First-principles data

Compound, Space group, Case, Functional, Result
La1 Sc1 Se6 Y2, R3, "(01-12) facet, outermost layer Se, subsurface Se and Y, from the bulk band edges", hybrid DFT (HSE06), electron affinity 3.22 eV
B2 Cr1 Nb2, P4/mbm, "(100) facet, outermost layer Cr, subsurface B and, on the other side, outermost layer B, subsurface Nb", DFT (r2SCAN), mean surface energy 3.30 J/m²; mean tensile surface stress averaged over directions 2.8 N/m